Simulation summary

RPBE run on Co (space group No. 225), substitutional magnesium (Mg_Co) (remark: this method missed its lab check) finished: diagonal component of the isotropic elastic dipole tensor, P11 = P22 = P33 (positive for lattice expansion) = 6.6 eV
RPBE run on fcc Ir, substitutional copper (Cu_Ir) (remark: the same calculation in PBEsol missed its lab check) finished: diagonal component of the isotropic elastic dipole tensor, P11 = P22 = P33 (positive for lattice expansion) = -3.4 eV
PBEsol run on diamond-cubic Ge, vanadium interstitial, most stable configuration on the diffusion path (remark: the same calculation in r2SCAN missed its lab check) finished: isotropic elastic dipole in charge state +2 with the Fermi level at the VBM (positive for lattice expansion) = 5.0 eV
HSE06 run on diamond cubic Si, ruthenium interstitial (Ruᵢ), lowest-energy configuration for each charge state finished: triply degenerate eigenvalue of the elastic dipole tensor (q = 0, > 0 for dilatation of the crystal) = 1.7 eV
RPBE run on Ta (space group Im-3m), Zn on Ta's site (remark: the same calculation in PBEsol missed its lab check) finished: diagonal component of the isotropic elastic dipole tensor, P11 = P22 = P33 (positive for lattice expansion) = -3.3 eV
r2SCAN run on Rh (space group Fm-3m), In on Rh's site (remark: the same calculation in PBEsol missed its lab check) finished: diagonal component of the isotropic elastic dipole tensor, P11 = P22 = P33 (positive for lattice expansion) = 9.5 eV
PBEsol run on Ag (space group Fm-3m), interstitial O, in the lowest form on its migration path (remark: this method missed its lab check) finished: diagonal component of the isotropic elastic dipole tensor, P11 = P22 = P33 (positive for lattice expansion) = 9.5 eV
r2SCAN run on zinc-blende Si₀.₅Ge₀.₅, magnesium interstitial (Mgᵢ), ordered alloy, at the energy minimum of the migration path (remark: not checked against measurements) finished: isotropic elastic dipole in charge state +2 with the Fermi level at the VBM (positive for lattice expansion) = 8.8 eV